Simulation summary

monoclinic RuCo$_{2}$NiSi$_{8}$ (No. 8), under +4.5% shear between [001] and [010] by r²SCAN (remark: doubtful) => elastic strain energy 5.498 meV atom⁻¹